Computed values

r²SCAN+rVV10 gives the band of the Mo-Cl stretch of Cl bonded to Mo (one mode per cell) at the reacting site after the step Si-H* + MoOCl4 → Si-MoOCl3* + HCl on hydrogen-terminated silicon (100)-(2×1) with one hydrogen atom at each end of every dimer (slab model with a cell area of 1.2 nm²) (remark: not checked against measurements; the product may have lower forms) an IR intensity per cell with the field normal to the surface of 92 km/mol. rev-vdW-DF2 gives the band of the symmetric Si-C stretch of CH3 bonded to Si (mixed with the Si-O stretch of O bonded to C and Si; motion of the slab's own bonds; one mode per cell) at the reacting site after the step O-H* + SiMe3(OMe) → O-SiMe2(OMe)* + CH4 on SiO₂(101) (α-cristobalite, 4.9 single silanols/nm²) (slab model with a cell area of 1.6 nm²) (remark: not checked against measurements; the product may have lower forms; less sure, as it couples to atoms that were held) an IR intensity per cell with the field normal to the surface of 1.3 km/mol. rev-vdW-DF2 gives the band of the symmetric Zr-O stretch of OH bonded to In and Zr (one mode per cell) at the reacting site after the step O-ZrCl3* + H2O → O-ZrCl2(OH)* + HCl (earlier: ZrCl4 binds at O-H and loses Cl as HCl) on OH-terminated amorphous InGaZnO₄ (6.9 OH nm⁻²) (slab model with a cell area of 1.2 nm²) (remark: not checked against measurements; one small patch, and a learned potential made the glass; other bonds also changed, which the equation doesn't show; the product may have lower forms; less sure, as it couples to atoms that were held) an IR intensity per cell with the field normal to the surface of 4.2 km/mol. r²SCAN+rVV10 gives the band of the rock of NH2 bonded to Si (2 modes per cell) at the reacting site after the step N-H* + Mo(NtBu)2(NMe2)2 → N-Mo(NtBu)2(NMe2)* + HNMe2 on β-phase Si₃N₄ (0001) surface with areal densities of 6.0 NH₂/nm² and 6.0 NH/nm² (slab model with a cell area of 1.5 nm²) (remark: not checked against measurements; the product may have lower forms) an IR intensity per cell with the field normal to the surface of 0.3 km/mol.